DFT results

DFT-r2SCAN predicts that an O vacancy (charge +1; the missing O was bonded to 2 Ga and 2 Zn; nearest metals Ga at 1.7 Å, Zn at 2.1 Å, Zn at 2.3 Å, Ga at 2.6 Å and Zn at 3.5 Å) in amorphous InGaZnO4 of low density (5.24 g/cm³) (remark: not checked against measurements; a learned potential made the glass; the structure isn't a minimum in HSE06; this form is never the stable one in HSE06) has an rms EPR linewidth ΔB_rms (whole pattern, In, Ga and H hyperfine structure) of 77.4 mT, a standard deviation of the complete electron paramagnetic resonance line shape from hyperfine coupling to all indium, gallium and hydrogen nuclei but the single largest contributor of 22.3 mT and a fractional spin participation ratio in a supercell of approximately 170 atoms of 0.037.